| formula | symmetry | system | theory | electronic density of states near the Fermi level (within about 0.4 eV) [states/eV per atom] |
|---|---|---|---|---|
| BInP₂ | R3m | Si(P) (3-fold site), 1 in every 14, with -1% equibiaxial strain parallel to (0001) in the ordered crystal's frame | GGA-PBE | 0.124 |